Calculated properties

Compound, Space group, Method, Volume per atom [Å^3/atom]
LaTi2O6, I-42m, PBEsol, 12.6